Computed values

Q: What does DD-PBE0 on r2SCAN geometries give for an extra Cu atom in amorphous LaAlO3 (charge 0, mean over cells) (remark: not checked against measurements; a learned potential made the glass; charge or spin leaves the guest in some cells)?
A: The barrier for 10 Å migration out of its deepest site is 1.49 eV.

Task: estimate the r2SCAN meta-GGA result for Mo interstitial in a-HfSiO4 (charge +2, mean over cells) (remark: not checked against measurements; a learned potential made the glass).
Answer: barrier for 10 Å migration out of its deepest site 2.49 eV

Task: estimate the r2SCAN+rVV10 on r2SCAN geometries result for Ir interstitial in a-HfSiO4 (charge 0, mean over cells) (remark: not checked against measurements; a learned potential made the glass).
Answer: barrier for 10 Å migration out of its deepest site 2.26 eV

Q: What does HSE06 on r2SCAN geometries give for a-C:H (36% H) containing one added Ca atom (charge +1, mean over cells) (remark: not checked against measurements; the glass is a bond-switching model; charge or spin leaves the guest in some cells)?
A: The barrier for 10 Å migration out of its deepest site is 1.82 eV.